Within scalar-relativistic Hartree-Fock, a neutral Y atom interacting with a neutral Rh atom in vacuum (ΔE = E_pair − ΣE_atom, lowest electronic state identified) (remark: not checked against measurements) is found to have an energy relative to the separated atoms at R = 1.3 Å of 42.23 eV, an energy relative to the separated atoms at R = 1.4 Å of 25.19 eV, an energy relative to the separated atoms at R = 1.5 Å of 14.61 eV, an energy relative to the separated atoms at R = 1.6 Å of 8.174 eV, an energy relative to the separated atoms at R = 1.8 Å of 2.275 eV and an energy relative to the separated atoms at R = 2 Å of 0.588 eV.
The band of the antisymmetric C-H stretch of CH3 bonded to N (the higher in wavenumber of 2 such; 2 modes per cell) at the reacting site after the step SiMe3(NMe2) → SiMe3* + NMe2* on clean Si(100)-p(2×2) with buckled dimers (in-plane cell area of 1.2 nm²) was studied in rev-vdW-DF2 (remark: the product may have lower forms), where its intensity-weighted band centre (harmonic) equals 2994 cm⁻¹.
The band of the antisymmetric deformation of CH3 bonded to Si (4 modes per cell) at the reacting site after the step O-H* + SiMe3Cl → O-SiMe2Cl* + CH4 on amorphous SiO2 slab bearing 4.1 OH per square nanometer of surface (in-plane cell area of 1.5 nm²) was studied in PBEsol (remark: not checked against measurements; one small patch, and a learned potential made the glass; the product may have lower forms), where its absolute IR intensity A per cell (E-field perpendicular to the surface) equals 9.5 km/mol.
Thiophene adsorbed on TiN (100), bare (1.16 nm² surface unit cell, gas-phase pressure of 10 Pa) was studied in transition-state theory on optB88-vdW//r2SCAN+rVV10 (remark: not checked against measurements), where its log10 of the equilibrium fractional coverage by the intact molecule at 250 °C, ignoring reactions equals -4.0.
Within PBEsol on HSE06 geometries, the model's only O atom bonded to two Hf, one Al and one Si in the amorphous HfO2 in a stack of Al-doped HfO2/SiO2 on Si(001) (remark: atoms' shifts narrowly missed their lab check; one small model of the interface; includes this model's interface dipole) is found to have an initial-state O 1s binding-energy shift (relative to the mean line inside the amorphous SiO2 on the channel's upper face) of 1.52 eV.
Within transition-state theory on r2SCAN+rVV10, the reaction O-H* + Hf(MeCp)2Me(OMe) → O-Hf(MeCp)2Me* + MeOH (Hf(MeCp)2Me(OMe) = methoxo(methyl)bis(methylcyclopentadienyl)hafnium) on a-WO3 with 4.1 OH/nm² (W native oxide model) (1.46 nm² surface unit cell, gas-phase pressure of 10 Pa) (remark: this method missed its lab check on sticking probabilities; an upper limit; no saddle was found; one patch of a glass that a learned potential made) is found to have a base-10 logarithm of the per-site net rate in s⁻¹ at 150 °C, assuming no competing reactions of 4.1, a base-10 logarithm of the per-site net rate in s⁻¹ at 250 °C, assuming no competing reactions of 4.1, a base-10 logarithm of the per-site net rate in s⁻¹ at 350 °C, assuming no competing reactions of 4.0 and a base-10 logarithm of the per-site net rate in s⁻¹ at 450 °C, assuming no competing reactions of 4.0.
Within r2SCAN+rVV10, the reaction N-H* + ZrCp(NMe2)3 → N-Zr(C5H5)(NMe2)2* + HNMe2 (ZrCp(NMe2)3 = (cyclopentadienyl)tris(dimethylamido)zirconium) on amorphous Si3N4 with 4.3 NH2 and 4.3 NH per nm² (1.16 nm² cell) (remark: one patch of a glass that a learned potential made; the slab has a lower form) is found to have a Bader charge of the reacting H atom at the transition state of 0.47 e and a Bader charge of the reacting Zr atom at the transition state of 2.32 e.
Within r²SCAN, Vac(O)-Al(Hf) in HfZrO4 (Pc) (polar orthorhombic phase, alternating Hf/Zr (001) layers, charge state -1, O site coordinated by 2 Hf (2.13–2.25 Å) and 2 Zr (2.13–2.26 Å)) (remark: such values missed their lab check) is found to have an O 1s XPS binding energy shift from the pristine host (initial-state approximation, one atom 3.0 Å away from the defect center) of -0.30 eV, an O 1s XPS binding energy shift from the pristine host (initial-state approximation, one atom 3.1 Å away from the defect center) of -0.14 eV, an O 1s XPS binding energy shift from the pristine host (initial-state approximation, one atom 3.3 Å away from the defect center) of -0.01 eV, an O 1s XPS binding energy shift from the pristine host (initial-state approximation, one atom 3.7 Å away from the defect center) of -0.08 eV and an O 1s XPS binding energy shift from the pristine host (initial-state approximation, one atom 4.3 Å away from the defect center) of -0.23 eV.